ZnCd₄S₄Te in R3m by HISS+SOC → theoretical energy gap 0.54 eV
Au9AgIn2 in P4/mmm by HSE06 → mean density of states in a window of roughly ±0.4 eV centred on EF 0.260 states/eV per atom
Cu₃CoTi₄ in I4mm by PBEsol → bulk modulus B0 152 GPa
Pt₃W in P6₃/mmc, Mo-on-W substitution, 1/6 substitution by r2SCAN → mean density of states in a window of roughly ±0.4 eV centred on EF 0.591 states/eV per atom
NiPt₈ in I4/mmm by PBEsol (remark: doubtful) → net spin moment 0.22 μ_B/atom
In₄NAs₃ in Amm2, S-on-As substitution (site 1 of 2), 1/12 substitution by HSE06 → mean density of states in a window of roughly ±0.4 eV centred on EF 0.067 states/eV per atom
TiCu4 in I4/m, (100) surface, 8.7 Å film by OFR2 → WF 4.50 eV
FeLa in R-3m, (11-20) facet, 7.9 Å thin film by WC (remark: doubtful: it includes the strain energy of another functional's geometry) → surface energy per unit area 1.44 J m-2
VCsP₂S₇ in C2, Ge-on-P substitution, 1/6 substitution by r2SCAN → substitutional energy 0.33 eV
Zr₂YN₃ in P-3m1, (10-10) facet, 14.2 Å thin film by r2SCAN → avg. NN distance rNN 2.203 Å, separation of the film's two opposite outermost atomic planes 12.87 Å, minimum atomic pair distance r_min 1.966 Å
YSc2O4 in Cmcm, neutral O interstitial, 42-atom cell, from the pure elements by LDA (remark: doubtful: it includes the strain energy of another functional's geometry) → energy of formation -3.55 eV
LiTlHgTe2 in C2/m, (110) surface, 8.6 Å film by PBEsol → ionization energy 4.97 eV
AlAuTi in P6₃/mmc, (11-20) facet, 6.6 Å thin film by r2SCAN → surface energy per unit area 1.71 J m-2
Bi₂MgSrCs₂ in P-4m2, neutral Cs-on-Sr antisite defect, 24 atoms per supercell by r2SCAN → net spin magnetic moment per cell 1 μ_B, maximum site-projected spin moment 0.151 μ_B
InAgSeTe in Cc, (010) facet, 13.3 Å thin film by LAK → ionization energy 5.52 eV
LaNaCs₂Br₄Cl₂ in I4/mmm by PBEsol → heat of formation -2.05 eV/atom